Computed values

Task: estimate the DFT-PBEsol result for Cd2PI (R3m).
Answer: lattice constant a 4.340 Å, lattice constant c 22.61 Å, density 5.168 g/cm³, mean distance to the nearest neighbour 2.585 Å, shortest distance from P to its first shell of neighbours 2.436 Å and longest distance from P to its first shell of neighbours 2.509 Å

Task: estimate the PBE+U result for Co₂CrNa₃O₆ (#12).
Answer: lattice constant a 5.110 Å, lattice constant b 8.852 Å, lattice constant c 5.573 Å and β of the conventional cell 107.8 °

Task: estimate the DFT-PBEsol result for Na₂O₃Te (#28) (under uniaxial strain of -0.75% in the [100] direction).
Answer: lattice constant a 10.52 Å, lattice constant b 4.831 Å, lattice constant c 3.714 Å, density 3.901 g/cm³, mean distance to the nearest neighbour 2.026 Å and shortest distance from Na to its first shell of neighbours 2.267 Å

Q: What does PBE+U give for La2CrNiO6 (R-3)?
A: The lattice constant a is 5.596 Å and the lattice constant c is 13.34 Å.

Q: What does rev-vdW-DF2 give for Ge₄SSe₃ (#6)?
A: The lattice constant a is 4.370 Å, the lattice constant b is 3.844 Å, the lattice constant c is 10.93 Å, the density is 5.061 g/cm³, the mean distance to the nearest neighbour is 2.541 Å and the β of the conventional cell is 90.32 °.

Q: What does DFT-PBEsol give for AgNaS₄Sc₂ (#12) (under 1 GPa pressure)?
A: The lattice constant a is 14.40 Å, the lattice constant b is 3.659 Å, the lattice constant c is 6.328 Å, the density is 3.869 g/cm³, the mean distance to the nearest neighbour is 2.589 Å and the mean distance from the Sc site to its 6 nearest neighbours is 2.565 Å.

Q: What does DFT-PBEsol give for TaNbC2 (R-3m)?
A: The lattice constant a is 3.143 Å, the lattice constant c is 15.40 Å, the density is 11.26 g/cm³, the mean distance to the nearest neighbour is 2.217 Å, the shortest distance from Ta to its first shell of neighbours is 2.212 Å and the longest distance from Ta to its first shell of neighbours is 2.212 Å.

Q: What does DFT-PBE give for HfO₆Sr₂Zr (#123)?
A: The lattice constant a is 4.161 Å, the lattice constant c is 8.323 Å, the density is 6.233 g/cm³ and the mean distance to the nearest neighbour is 2.250 Å.